Simulation summary

Q: What does rev-vdW-DF2 give for the band of the scissor of SbH2 bonded to Ge (one mode per cell) at the reacting site after the step SbH3(g) → SbH2* + H* (at the two atoms of one dimer (bare Ge and bare Ge)) on (001) face of silicon (2×1 structure, rest of the surface covered with H) (cell area 2.4 nm²) (remark: the product may have lower forms)?
A: The harmonic wavenumber is 785 cm-1.

Task: estimate the r2SCAN+rVV10 result for a gain peak (mostly the antisymmetric C-H stretch of CH3 bonded to C) in the infrared difference spectrum (after less before, reacting groups only, field normal to the surface, 20 cm-1 line width) of the step O-H* + Si(nPr)Cl3 → O-Si(nPr)Cl2* + HCl on amorphous SiO₂ surface carrying 4.1 × 10¹⁴ OH/cm² (cell area 1.5 nm²) (remark: such values missed their lab check in r2SCAN+rVV10; one small patch, and a learned potential made the glass; the product may have lower forms).
Answer: harmonic wavenumber 3099 cm-1